| Compound | Symmetry | Theory | Remark | Result |
|---|---|---|---|---|
| InGa₂Se₄ | P4̄2m | r²SCAN+rVV10 | - | Ga NQCC (absolute value) 3.77 MHz; highest zero-field quadrupole resonance frequency of the Ga nuclei 2.00 MHz; principal component of the electric field gradient at the selenium site -21.9 ×10²¹ V/m²; EFG asymmetry parameter η at the Se site 0.19 |
| Ti₂Se₉ | P1̄ | r²SCAN+rVV10 | - | bulk modulus B0 19 GPa |
| Ta₃W₄Mo | P4/mmm | r²SCAN | - | cell volume per atom 17 Å^3/atom |
| Ce₂Pt₈P | Amm2 | r²SCAN | - | plasma energy ħω_p 3.05 eV; rms Fermi velocity ⟨v_F²⟩^(1/2) 3.24 ×10⁵ m/s; resistivity–mean free path product (ρλ) 20.8 ×10⁻¹⁶ Ω m²; minimum unscreened plasma frequency 2.59 eV; max. plasma freq. 3.57 eV; ρλ product along the best axis 15.5 ×10⁻¹⁶ Ω m² |
| Mg₃Au₂Zn₉ | Immm | r²SCAN | - | plasma energy ħω_p 6.18 eV; rms Fermi velocity ⟨v_F²⟩^(1/2) 9.62 ×10⁵ m/s; resistivity–mean free path product (ρλ) 13.3 ×10⁻¹⁶ Ω m²; minimum unscreened plasma frequency 5.83 eV; max. plasma freq. 6.79 eV; ρλ product along the best axis 11.3 ×10⁻¹⁶ Ω m² |
| TiTaFeRu | P4mm | r²SCAN | - | closest Ti–Fe contact distance 2.62 angstrom; closest Ta–Fe contact distance 2.64 angstrom; closest Ti–Ru contact distance 2.67 angstrom |
| Ra₂ZrSe₄ | I4/mmm | r²SCAN+rVV10 | - | formation energy relative to the convex hull 0.0 meV/atom; cohesive energy Ec 4.90 eV per atom; volumetric mass density 6.29 g/cc; E_form (SOC) -2.016 eV per atom |
| Ti₄Ag₃ | I4/mmm | r²SCAN | - | bare Drude plasma energy 3.99 eV; lowest volume plasmon energy Ep 11.07 eV; −Re(ε)/Im(ε) at a wavelength of 633 nm 0.10; solar energy absorption of an opaque layer 39 %; VLT (10 nm film) 16 %; hyperbolic bandwidth 0.00 eV |
| YPdZn | P6̄2m | r²SCAN | - | avg. Bader charge (Y) 1.68 e; avg. Bader charge (Pd) -1.46 e; avg. Bader charge (Zn) -0.22 e |
| Rb₂PbCoF₆ | C2/m | r²SCAN+U | - | principal component of the electric field gradient at the cobalt site 9.40 ×10²¹ V/m²; EFG asymmetry parameter η at the Co site 0.01; Co NQCC (absolute value) 95.5 MHz; highest zero-field quadrupole resonance frequency of the Co nuclei 20.5 MHz |
| Ag₂SiS₃ | C2/c | r²SCAN | - | principal component of the electric field gradient at the silver site 12.8 ×10²¹ V/m²; EFG asymmetry parameter η at the Ag site 0.79; principal component of the electric field gradient at the silicon site 2.98 ×10²¹ V/m²; EFG asymmetry parameter η at the Si site 0.15 |
| HgCdF₂ | R3̄m | r²SCAN+rVV10 | - | cell volume per atom 21 Å^3/atom |
| DyNi₃Al₉ | R32 | r²SCAN | - | DOS at EF 0.17 per eV per atom |
| YPd2Zn3 | P6/mmm | r²SCAN | - | nearest-neighbour spacing d(Zn–Zn) 2.61 angstrom; closest Pd–Zn contact distance 2.63 angstrom; closest Y–Pd contact distance 3.01 angstrom |
| Ca₂CoIrN₂ | Pmmm | r²SCAN | - | max. atomic-sphere spin moment ms 1.48 μ_B |
| RbSb₂O₄(PO₄) | C2/c | r²SCAN | - | n(P 3p) per atom summed over filled states 1.1; mean energy of the filled phosphorus 3p states measured from the valence band edge -5.52 eV; n(O 2p) per atom summed over filled states 5.1; mean energy of the filled oxygen 2p states measured from the valence band edge -2.48 eV |
| Er₂Ni₂Al | Immm | r²SCAN | - | bulk modulus B0 102 GPa |
| LaNb₂Ru₂ | I4/mmm | r²SCAN | - | Nb NQCC (absolute value) 81.5 MHz; highest zero-field quadrupole resonance frequency of the Nb nuclei 13.6 MHz; principal component of the electric field gradient at the ruthenium site -9.78 ×10²¹ V/m²; EFG asymmetry parameter η at the Ru site 0.00; Ru NQCC (absolute value) 109 MHz; highest zero-field quadrupole resonance frequency of the Ru nuclei 32.6 MHz |
| MgNiPdO4 | Imma | r²SCAN+U | - | bulk-to-shear modulus ratio 2.88; speed of longitudinal sound waves 6.63 km/s; transverse wave speed cT 3.23 km/s; mean acoustic wave velocity 3.63 km/s; TD 487 K; κL,min 1.5 W m⁻¹ K⁻¹ |
| BaSr5Zn4 | P4/mmm | r²SCAN | metallic, and in good metals electrons carry most of the heat | bulk-to-shear modulus ratio 1.42; speed of longitudinal sound waves 3.16 km/s; transverse wave speed cT 1.90 km/s; mean acoustic wave velocity 2.10 km/s; TD 192 K; κL,min 0.36 W m⁻¹ K⁻¹ |
| La₂HTe₂F | P6̄m2 | r²SCAN | - | hole eff. mass (ab plane) 0.87 m₀; hole effective mass along the c axis 2.4 m₀ |
| Fe₂Al | Pnma | r²SCAN | - | plasma energy ħω_p 4.80 eV; rms Fermi velocity ⟨v_F²⟩^(1/2) 4.65 ×10⁵ m/s; resistivity–mean free path product (ρλ) 12.3 ×10⁻¹⁶ Ω m²; minimum unscreened plasma frequency 4.42 eV; max. plasma freq. 5.18 eV; ρλ product along the best axis 10.8 ×10⁻¹⁶ Ω m² |
| ZrIrSi | Pnma | r²SCAN | - | mean Bader atomic volume of zirconium 13.2 Å³; mean Bader atomic volume of iridium 21.8 Å³; mean Bader atomic volume of silicon 13.2 Å³ |
| SrBi₇Ti₆O₂₄ | P1 | r²SCAN | - | hole effective mass at 12° from the b axis 1.5 m₀; hole effective mass at 11 degrees from the crystallographic a direction 3.3 m₀ |
| Pb₂V₂O₅(SeO₃)₂ | P1̄ | r²SCAN | - | effective mass mn* for electrons 6° away from [011̄] 5.5 m₀; effective mass mn* for electrons 22° away from [011] 9.4 m₀; me* at 9° from a 35 m₀ |
| Na₂Th(PO₄)₂ | C2/c | r²SCAN shifted to the HSE06 gap | - | refractive index extrapolated to infinite wavelength 1.68; optical permittivity ε_opt 2.83; refractive index at 589 nm 1.70; static electronic birefringence 0.016; birefringence value (Δn) at λ = 589 nm 0.017; reciprocal dispersive power 65 |
| Cu₆ZnGa₂ | C2/m | r²SCAN | - | Ga NQCC (absolute value) 0.936 MHz; highest zero-field quadrupole resonance frequency of the Ga nuclei 0.468 MHz |
| La₃Mn₂Si₂N₃ | I4/mmm | HSE06 | - | calculated energy band gap 0.0 eV |
| BaLa8CoSi6O26 | P1 | r²SCAN+U shifted to the HSE06 gap | - | a-axis refractive index at 589 nm 1.86; refractive index at 589 nm for light polarized at 13° to b 1.88; RI at 589 nm (17° from the c axis) 1.88 |
| C14 Laves phase TmRu₂ | - | r²SCAN | - | ratio of absorption cross-section to particle volume for a small sphere suspended in water at wavelengths of 400 to 700 nm 10 μm²/μm³; ratio of absorption cross-section to particle volume for a small sphere suspended in water at wavelengths of 700 to 1350 nm 3.3 μm²/μm³ |
| Pd₅Cu | C2/m | r²SCAN | - | cell volume per atom 14 Å^3/atom |
| VPd6Zn | P4/mmm | r²SCAN | - | n(V 3d) per atom summed over filled states 3.7; occupied V 3d band centre relative to EF -2.21 eV; n(Pd 4d) per atom summed over filled states 9.3; occupied Pd 4d band centre relative to EF -2.91 eV; n(Zn 3d) per atom summed over filled states 10; occupied Zn 3d band centre relative to EF -6.99 eV |